First-principles data

r2SCAN+rVV10 gives silicon-doped HfO2 in the polar Pca2_1 phase, Si on 6.25% of cation sites ((111) growth plane, 0% biaxial strain, disorder represented by a single quasi-random Hf30Si2O64 supercell) a mean Born effective charge of Si of 4.36 e, a mean Born effective charge of Hf of 5.18 e and a mean Born effective charge of O of -2.56 e. r2SCAN+rVV10 gives monoclinic (P21/c) Hf0.5Zr0.5O2 with Si on 6.25% of the cation sites and uncompensated vacancies on 1.56% of the O sites (stress-free, one quasi-random Hf15Zr15Si2O63 cell) a mean Born effective charge of Si of 3.55 e, a mean Born effective charge of Hf of 5.15 e, a mean Born effective charge of Zr of 5.24 e and a mean Born effective charge of O of -2.59 e. r2SCAN+rVV10 predicts that monoclinic Hf0.5Zr0.5O2, space group P21/c, with Si substituted on 6.25% of the cation sublattice (epitaxially strained to the (001) plane of the polar phase at -1% biaxial strain, in its own lowest-energy orientation, single Hf15Zr15Si2O64 SQS) (remark: the monoclinic phase is strongly distorted) has a mean Born effective charge of Si of 4.06 e, a mean Born effective charge of Hf of 5.16 e, a mean Born effective charge of Zr of 5.24 e and a mean Born effective charge of O of -2.57 e. r2SCAN+rVV10 gives tetragonal (P42/nmc) HfO2 with Si on 12.5% of the cation sites, with the dopants filling adjacent cation planes in turn, normal to the polar phase's a axis (stress-free, Hf28Si4O64 cell) (remark: the tetragonal cell is distorted, and is tetragonal only on average) a mean Born effective charge of Si of 3.77 e, a mean Born effective charge of Hf of 5.17 e and a mean Born effective charge of O of -2.50 e. r2SCAN+rVV10 gives polar orthorhombic (Pca21) HfO2 with Si on 3.12% of the cation sites (stress-free, one quasi-random Hf31SiO64 cell) a mean Born effective charge of Si of 4.36 e, a mean Born effective charge of Hf of 5.19 e and a mean Born effective charge of O of -2.58 e.